{"compound": "H-passivated Si(111)", "system": "reaction GeH2(g) + H* → GeH3* (insertion in a surface bond) at a surface Si atom, simulation box cross-sectional area: 1.15 nm2", "method": "r²SCAN+rVV10", "remark": "not checked against measurements; a lower path may exist", "energy barrier relative to the adsorbed reactants [eV]": 0.09, "transition-state energy relative to the separated reactants [eV]": -0.85, "reverse barrier [eV]": 1.45}
{"compound": "α-cristobalite SiO₂(101) with 4.9 × 10¹⁴ F atoms per cm²", "system": "ligand transfer F* + NbCl5 → Cl* + NbFCl4, which hands Cl to a top Si atom (originally bonded to 3 O and 1 F), periodic surface cell, 1.63 nm² in area", "method": "r²SCAN+rVV10", "remark": "this method missed its lab check on barriers; a higher saddle may lie on the way", "activation barrier relative to the adsorbed state [eV]": 1.05, "transition-state energy relative to the separated reactants [eV]": 0.58, "E_TS − E_products(ads) [eV]": 0.75, "overall energy barrier, desorption included (largest energy rise from any state to any later state) [eV]": 1.05}
{"compound": "chlorinated m-HfO₂(-111) (2.3 terminal Cl/nm², 6.9 bridging Cl/nm²)", "system": "reaction Cl* + MoOCl4 → MoOCl5* (bound by one of its O in the place of that Cl), 1.31 nm² of surface per supercell", "method": "optB88-vdW//r²SCAN+rVV10", "remark": "r2SCAN+rVV10 missed its lab check on barriers; includes the strain of a crowded layer", "activation energy from the adsorbed state [eV]": 0.89, "transition-state energy relative to the separated reactants [eV]": 0.18}